Calculated properties

ωB97X-D3(BJ) predicts that the metathesis reaction SiH₂I₂ + SiCl₄ → SiHClI₂ + SiHCl₃ in the gas phase has a distance between the newly bonded Si and Cl atoms in the first product of 2.03 Å, a Mayer bond order of the new Si-Cl bond in the first product of 1.21, a Si Hirshfeld charge (first product) of 0.25 e, a Si–H internuclear separation for the new bond in the second-listed product of 1.47 Å, a Mayer bond order of the new Si-H bond in the second product of 0.94 and a Hirshfeld atomic charge of Si in the second reaction product of 0.35 e.

ωB97X-D3(BJ) predicts that the product complex for the gas-phase ligand-exchange reaction HfH₃Cl + SiH₄ → HfH₄ + SiH₃Cl (spin multiplicity 1) has a Si-Cl bond distance (bond that forms during the reaction) of 2.09 Å and a Mayer bond order for the silicon–chlorine bond established in the course of the reaction of 1.13.

ωB97X-D3(BJ) gives SiCl₃F + HCl → SiCl₄ + HF (gas-phase protonolysis) a distance between the newly bonded Si and Cl atoms in the first product of 2.02 Å, a Mayer bond order of the new Si-Cl bond in the first product of 1.25, a Si Hirshfeld charge (first product) of 0.34 e, a H–F internuclear separation for the new bond in the second-listed product of 0.93 Å and a Mayer bond order of the new H-F bond in the second product of 0.97.

ωB97X-V gives the product complex for the gas-phase ligand-exchange reaction WH₂Cl₄ + SiH₄ → WH₃Cl₃ + SiH₃Cl (spin multiplicity 1) a Si-Cl bond distance (bond that forms during the reaction) of 2.06 Å and a Mayer bond order for the silicon–chlorine bond established in the course of the reaction of 1.09.

ωB97X-D3(BJ) gives the formation of Rh(N(CH₃)₂)Cl₂ and SiH₃Cl from RhCl₃ and SiH₃N(CH₃)₂ by gas-phase ligand exchange a Si–Cl internuclear separation for the new bond in the second-listed product of 2.05 Å, a Mayer bond order of the new Si-Cl bond in the second product of 1.13 and a Hirshfeld atomic charge of Si in the second reaction product of 0.34 e.

ωB97X-D3(BJ) gives SiH₂Cl₂ + CH₃C(O)OH → SiH₂ClOC(CH₃)(O) + HCl (gas-phase protonolysis) a distance between the Si and Cl atoms of the reacting bond in the first reactant of 2.04 Å, a first-reactant Mayer bond order for the Si–Cl bond that undergoes reaction of 1.18, a Si partial charge in the first reactant (Hirshfeld scheme) of 0.35 e, a reacting H-O bond distance in reactant 2 of 0.97 Å and a BO_Mayer(H–O) of the reacting bond in reactant 2 of 0.95.

ωB97X-D3(BJ) predicts that the transition state for the gas-phase ligand-exchange reaction SiHCl₃ + Ga(CH₃)₃ → SiHCl₂CH₃ + Ga(CH₃)₂Cl (via the spin-singlet route) has a r_Si–Cl (breaking bond) of 2.22 Å, a Mayer bond index of the breaking Si···Cl bond of 0.78, a r_Ga–C (breaking bond) of 2.27 Å, a Mayer bond index of the breaking Ga···C bond of 0.36, a forming Si–C bond length of 2.07 Å and a Mayer bond order (MBO) of the Si–C bond being formed of 0.83.

ωB97X-D3(BJ) gives the transition state for the gas-phase ligand-exchange reaction InCl₃ + SiF₄ → InCl₂F + SiClF₃ (via the spin-singlet route) a forming Si–Cl bond length of 2.33 Å and a Mayer bond order (MBO) of the Si–Cl bond being formed of 0.68.

ωB97X-D3(BJ) predicts that the gas-phase Ru(CH₂CHCH₂)₂ + SiH₂Cl₂ → Ru(CH₂CHCH₂)₂(SiH₂Cl)Cl oxidative addition transition state (elementary reaction 2 of 2 in the spin-singlet route) has a Si–Cl distance (bond broken in the reaction) of 2.54 Å, a Si-Cl Mayer bond order (bond broken by the reaction) of 0.40, a Ru-Si bond distance (bond that forms during the reaction) of 2.22 Å, a Mayer bond order for the ruthenium–silicon bond established in the course of the reaction of 0.78, a Ru-Cl bond distance (bond that forms during the reaction) of 2.44 Å and a Mayer bond order for the ruthenium–chlorine bond established in the course of the reaction of 0.60.